Simulation summary

We ran ωB97M-V//ωB97X-D3(BJ) on the gas-phase dissociation ZrCl4(NMe3)⁻ → ZrCl4⁻ + NMe3 (remark: not checked against measurements) and found that its ΔE of dissociation at 0 K is 0.70 eV.